First-principles data

| compound | symmetry | theory | computed Eg [eV] |
|---|---|---|---|
| LiCuIn4P2S4 | Pmn21 | HSE06 | 1.40 |